Y2TaAsO8 (Cm) | MACE-MPA-0 (machine-learned potential) | G_H: 69.99 GPa | Young's modulus E in the Hill approximation: 180.9 GPa | Poisson's ratio (Hill): 0.292 | polycrystalline longitudinal elastic wave velocity v_l: 6.198 km/s | shear sound speed (polycrystalline): 3.359 km/s | θ_D^el: 480.4 K
In2TeSe (R3m) | PET-OMAD-S+D3(BJ) (machine-learned potential) | G_H: 15.59 GPa | Young's modulus E in the Hill approximation: 40.34 GPa | elastic modulus C11: 61.29 GPa | elastic modulus C12: 23.13 GPa | elastic modulus C13: 17.89 GPa | elastic modulus C33: 54.73 GPa
GaAlPSb (Pmm2) | DFT-PBE | G_H: 36.50 GPa | Young's modulus E in the Hill approximation: 91.29 GPa | Poisson's ratio (Hill): 0.251 | Vickers hardness predicted by an empirical model: 5.511 GPa | polycrystalline longitudinal elastic wave velocity v_l: 5.172 km/s
GaN (gallium nitride) (Fm-3m), on the lattice of AlN | PET-OMAD-S (machine-learned potential) | G_H: 227.2 GPa | Young's modulus E in the Hill approximation: 567.5 GPa | elastic modulus C11: 643.0 GPa | elastic modulus C12: 243.7 GPa | elastic modulus C44: 247.6 GPa; vs observed: unstrained GaN (hexagonal, P63mc): shear modulus 121 GPa (Voigt average of measured single-crystal stiffnesses), Young's modulus 305 GPa (Voigt average of measured single-crystal stiffnesses)